Simulation summary

- amorphous InGaZnO4 with a low mass density of 5.24 g cm⁻³, Zn atom (neighbours O at 1.98, 2.04, 2.09 and 2.14 Å; nearest metal Zn at 2.90 Å; 1.67 Å from the defect) at an O vacancy (charge +2; the missing O was bonded to 2 Ga and 1 Zn; nearest metals Zn at 1.7 Å, Ga at 2.6 Å, Ga at 2.8 Å, Ga at 3.6 Å and Ga at 3.7 Å): LAK ΔSCF on r²SCAN geometries (remark: not checked against measurements; a learned potential made the glass; includes a lasting rearrangement of the glass; without the cell's charged background, about 0.2 eV higher per unit of positive charge) core-electron binding energy shift ΔCEBE of Zn 2p from the Zn mean in the defect-free film 0.90 eV
- surface reaction CH2CHCHCH2(ads) + O(ads) → CH2CHCHCH(ads) + OH(ads) on Ru(0001): RPBE//rev-vdW-DF2 (remark: not checked against measurements) Δ_rE for separately adsorbed species 0.39 eV
- CH2CHCC(a) → CHCHCC(a) + H(a) on the Mo(110) facet: r²SCAN+rVV10//rev-vdW-DF2 (remark: not checked against measurements) Δ_rE for separately adsorbed species -0.38 eV
- α-cristobalite SiO2(101) with 4.9 single silanols per nm², band of the O-H stretch of OH bonded to Si (2 modes per cell) at the reacting site before the step O-H* + SiMe2(NMe2)2 → O-SiMe(NMe2)2* + CH4, 1.6 nm² cell: DFT (PBEsol) (remark: not checked against measurements; rough, from few k-points) absolute IR intensity A per cell (E ∥ surface, both directions summed) 790 km/mol